Computed values

MgAs<sub>2</sub>O<sub>6</sub> [P-31m] was studied in hybrid DFT (HSE06), where its calculated minimum direct energy gap equals 5.45 eV.

Within hybrid DFT (HSE06), K<sub>2</sub>Ni<sub>3</sub>Te<sub>4</sub> [Fmmm] is found to have a calculated minimum direct energy gap of 1.27 eV.